First-principles data

formula & symmetry & system & measured & theory & remark & result \\
\hline
Ta$_{2}$Si$_{3}$ & #12 & - & - & MACE-MPA-0 (machine-learned potential) & - & cell volume per atom 15.0 Å³/atom \\
CClP & #107 & at 1.5 GPa & - & MS0 & - & CBM effective mass 0.92 m₀ \\
CuAu-type NbIr & - & -0.8% biaxial strain in the (100) plane & - & GGA-PBEsol & - & mean density of states in a window of roughly ±0.2 eV centred on E$_{F}$ 0.786 states/eV per atom; average Fermi velocity 6.349 10⁵ m/s; strain energy E$_{s}$ 3.628 meV atom⁻¹; average of the two in-plane principal stresses (tension taken as positive) -4.497 GPa \\
Ti$_{2}$Sn$_{3}$S$_{2}$Se$_{8}$ & #156 & - & - & r2SCAN-L & doubtful: it includes the strain energy of another functional's geometry & E$_{f}$ -0.74 eV atom⁻¹ \\
LaLuBi$_{2}$ & #123 & - & - & HSE & - & mean density of states in a window of roughly ±0.2 eV centred on E$_{F}$ 0.079 states/eV per atom \\
HfPtIn$_{5}$ & #123 & - & - & HISS & - & mean density of states in a window of roughly ±0.2 eV centred on E$_{F}$ 0.311 states/eV per atom \\
Mg$_{2}$CoAs$_{2}$O$_{8}$ & #2 & - & - & r²SCAN & doubtful & CBM effective mass 1.57 m₀ \\
Sc$_{2}$Ru$_{3}$Co & #166 & - & - & GGA-PBEsol & without LO-TO splitting & highest phonon wavenumber at q = 0 (without LO–TO splitting) 315 cm^-1 \\
ordered Na$_{0.25}$Li$_{0.75}$TaO$_{3}$ & #204 & - & - & HSE & - & calculated minimum vertical band gap 4.060 eV \\
ScPbIO6 & P312 & - & - & DFT-LDA & - & E$_{f}$ -1.67 eV atom⁻¹ \\
Ag$_{2}$ZnSiS$_{4}$ & #7 & +1.5% uniaxial strain along [010] & unstrained Ag2ZnSiS4 (monoclinic, Pc): band gap = 3.28 eV (direct) & GGA-PBEsol & - & calculated band gap E$_{g}$ 1.67 eV \\
PtNi$_{2}$Ga & #119 & at 2.5 GPa & - & r²SCAN & - & mean density of states in a window of roughly ±0.2 eV centred on E$_{F}$ 1.234 states/eV per atom; average Fermi velocity 2.230 10⁵ m/s \\
SnZn$_{3}$S$_{2}$Se$_{2}$ & #35 & - & - & GGA-PBEsol & doubtful: the gap is so narrow that the bands may be inverted & CBM effective mass 0.26 m₀ \\
ZrTa$_{3}$CrN$_{5}$ & #160 & - & - & PBEsol+DMFT & - & largest persistent d-electron local moment in the paramagnet 2.415 μB; max. instantaneous d moment 2.778 μB \\
K$_{2}$TiBr$_{4}$I$_{2}$ & #12 & - & - & MVS & - & median photon energy of the optical transitions 5.748 eV \\
Rh$_{5}$Ag & #65 & - & - & r²SCAN & - & cell volume per atom 14.3 Å³/atom \\
Ti$_{2}$V$_{2}$C$_{3}$N & #166 & - & - & r2SCAN+rVV10 & - & mean density of states in a window of roughly ±0.2 eV centred on E$_{F}$ 0.438 states/eV per atom \\
YInAl$_{2}$N$_{4}$ & #12 & - & - & PET-OMat-S (machine-learned potential) & - & lowest ω$_{opt}$(Γ) (< 0 if imaginary) 136.1 cm^-1 \\
SnF$_{4}$ & #15 & - & - & r²SCAN & doubtful & directionally averaged hole effective mass (harmonic mean) 2.501 m₀ \\
C$_{6}$H$_{8}$N$_{2}$Te$_{2}$ & #14 & at 4.5 GPa & - & v2-sregTM & - & calculated band gap E$_{g}$ 0.00 eV \\
Au$_{6}$PbBi & #25 & - & - & GGA-PBEsol & - & θ$_{D}$ from the mean sound velocity 135.2 K \\
GeIBr & #12 & - & - & rev-vdW-DF2 & - & cell volume per atom 32.9 Å³/atom \\
Fe$_{2}$Pd$_{3}$Ni$_{3}$ & #47 & -3% biaxial strain in the (001) plane & - & GGA-PBEsol & - & unit-cell edge length a 3.525 angstrom; b 3.596 angstrom; c-axis lattice parameter 7.599 angstrom; theoretical density 10.46 g/cc; average distance from each atom to its closest neighbor 2.518 angstrom; minimum first-shell distance around Fe 2.518 angstrom \\
SrHg$_{2}$InBi & #12 & +2% biaxial strain in the (010) plane, other dimensions held & - & r²SCAN & doubtful & mean density of states in a window of roughly ±0.2 eV centred on E$_{F}$ 0.217 states/eV per atom \\
WInO$_{4}$ & #164 & - & - & GGA-PBEsol & doubtful & directionally averaged hole effective mass (harmonic mean) 2.555 m₀ \\
Mn5Pt & Pmmm & on the lattice of Mn5Co & - & TASK & - & mean density of states in a window of roughly ±0.2 eV centred on E$_{F}$ 0.817 states/eV per atom \\
C$_{10}$H$_{24}$Cu$_{2}$N$_{4}$O$_{8}$ & #2 & at 2 GPa & - & HSE12s & not the ground state & calculated band gap E$_{g}$ 4.44 eV \\
La$_{2}$ScInO$_{6}$ & #14 & at 3 GPa & - & r²SCAN & - & cell volume per atom 13.5 Å³/atom \\
HgInGa$_{4}$Se$_{8}$ & #111 & - & - & BLYP & doubtful: it relaxed to a cell whose proportions differ from the given one's by over 8% & mean density of states in a window of roughly ±0.4 eV centred on E$_{F}$ 0.197 states/eV per atom \\
ScNbO$_{4}$ & #141 & - & - & GGA-PBEsol & without LO-TO splitting & highest phonon wavenumber at q = 0 (without LO–TO splitting) 921 cm^-1 \\
Ca$_{3}$ZnO$_{4}$ & #38 & - & - & GGA-PBEsol & - & k (193 nm) 0.965 \\
Cs$_{4}$AuH$_{3}$ & #25 & - & - & HSE & - & theoretical density 3.946 g/cc; average distance from each atom to its closest neighbor 3.254 angstrom \\